{"formula": "a-InGaZnO4 at a low density of 5.24 g/cm³", "case": "Ga atom (bonded to 4 O; 3.85 Å from the defect) at an O vacancy (charge +2; the missing O was bonded to 2 In and 2 Zn; nearest metals In at 2.0 Å, Zn at 2.2 Å, Zn at 2.3 Å, Ga at 3.4 Å and Ga at 3.8 Å)", "xc": "r2SCAN meta-GGA", "remark": "not checked against measurements; a learned potential made the glass; includes a lasting rearrangement of the glass; without the cell's charged background, about 0.2 eV higher per unit of positive charge; with the core hole its sign may differ", "Ga 1s binding energy shift in the initial-state approximation, relative to the Ga mean in the pristine film [eV]": -0.09, "initial-state ΔBE(Ga 1s) vs. the same atom without the defect [eV]": -0.14}